DFT results

iron indium tin antimonide (Fe6In2SnSb) (P-6m2, No. 187) by PBEsol => magnetic moment 1.2 Bohr magnetons per atom
Fe7Pb intermetallic (I4/mmm, No. 139) by r2SCAN+SOC => magnetic moment 2.3 Bohr magnetons per atom